Simulation summary

ReBaO₃ (Pnnm, No. 58) by HSE -> computed band gap 1.92 eV
Fe₂NiSiO₆ (P1̄, No. 2) by HSE -> computed band gap 3.48 eV
Be₄Ge₅Sb₆Se (F4̄3m, No. 216) by HSEsol -> computed band gap 0.52 eV
Ce2ReOs3 (P63/mmc) by r²SCAN -> computed band gap 0.00 eV